Formula  Case  Method  Remark  ¹⁷O quadrupole coupling constant (C_Q) [MHz]
amorphous InGaZnO$_{4}$  O atom (bonded to 4 Zn; 3.64 Å from the defect) at interstitial H (charge -1; as H on metal; nearest metals Zn at 1.8 Å, In at 1.8 Å, In at 2.6 Å, In at 3.2 Å and Ga at 3.3 Å)  HSE06 on r²SCAN geometries  such values missed their lab check; a learned potential made the glass; usually not the lowest form at this charge; includes a lasting rearrangement of the glass  3.16